Calculated properties

PBEsol predicts that a (11-20)-oriented ordered In0.2Ga0.6Al0.2P surface (space group R3m, rhombohedral) (d_slab = 3.9 Å) has a surface energy γ of 0.67 J/m^2.